At the r²SCAN level, tetragonal TiAg₃ (I4/mmm, No. 139) shows a net magnetization of 0.26 μ_B/atom.

According to GGA-PBEsol, Li2ZnBrCl3 (Cm) has a conduction-band effective mass of 0.41 mₑ.

At the GGA-PBEsol level, In3Al2PSb4 (R3m) shows an enthalpy of formation of -0.10 eV/atom.

At the r²SCAN level, trigonal InAl₅AsSb₅ (P3m1, No. 156) (+3% biaxial strain in the (11-20) plane) shows a volume of 30.6 Å³ per atom.

At the GGA-PBEsol level, tetragonal SrHgF₄ (P4/mmm, No. 123) (on the lattice of CaHgF4) shows a strong-absorption onset (α = 10 μm⁻¹) of 4.325 eV, a reflectivity at 589 nm of 7.477 %, an index of refraction at 589 nm of 1.753, an extinction coefficient κ (λ = 589 nm) of 0.000, an index of refraction at 193 nm of 1.748 and an extinction coefficient κ (λ = 193 nm) of 0.362.

At the PBEsol+SOC level, tetragonal LaNi₂P₂ (I4/mmm, No. 139) shows a D(E) averaged from about 0.2 eV below to about 0.2 eV above EF of 0.415 states/eV per atom.

According to GGA-PBEsol, tetragonal CrMoPd₈ (P4/m, No. 83) (remark: not the ground state) has a lowest zone-centre optic mode frequency (negative when imaginary) of 112.1 cm^-1.

According to GGA-PBEsol, trigonal InGa₃Al₂Sb₆ (P3m1, No. 156) has a lowest zone-centre optic mode frequency (negative when imaginary) of 25.90 cm^-1, a mean phonon thermal conductivity κph at a temperature of 300 K of 11.12 W m-1 K-1, a κL (⊥ c, 300 K) of 12.97 W m-1 K-1 and an average lattice thermal conductivity of the isotopically pure crystal at 300 K of 11.25 W m-1 K-1.

At the SevenNet-0 (machine-learned potential) level, hexagonal Y₃RhGa₃Si₂ (P6̄2m, No. 189) shows a lowest zone-centre optic mode frequency (negative when imaginary) of 66.99 cm^-1.

At the MACE-MPA-0 (machine-learned potential) level, tetragonal PtAu₂Zn (I4̄m2, No. 119) shows a volume of 16.5 Å³ per atom.

At the r²SCAN level, tetragonal CaTaIr₂Al (I4̄m2, No. 119) (on the lattice of CaZrIr2Al) shows an average nearest-neighbor distance of 2.724 angstrom and a mean Ta-site bond distance (CN = 4) of 2.587 angstrom.

At the GGA-PBEsol level, monoclinic SnCdS₂ (C2, No. 5) shows an aggregate shear-wave velocity VS of 1.602 km/s and a θD from elastic constants of 185.9 K.

At the r²SCAN+rVV10 level, monoclinic ordered MoS₁.₅Te₀.₅ (Pm, No. 6) shows a conduction-band effective mass of 0.68 mₑ.

At the r²SCAN level, HfZr2TiO8 (Cmmm) shows a volume of 12.1 Å³ per atom.

According to r²SCAN, orthorhombic Zr₂AuGa (Pmm2, No. 25) has a volume of 19.2 Å³ per atom.

At the PET-OMat-S (machine-learned potential) level, triclinic Cs₄TlI₃Cl₂ (P1, No. 1) shows a polycrystalline shear modulus in the Voigt-Reuss-Hill approximation of 4.39 GPa, an E_VRH of 11.27 GPa, a maximum zone-centre vibrational frequency of the computational cell of 107.9 cm^-1, an E_mix (ref. Cs₄TlCl₅ and Cs₄TlI₅, both I4) of 12.05 meV/atom, a Poisson's ratio (Hill) of 0.283 and a polycrystalline longitudinal elastic wave velocity vl of 1.959 km/s.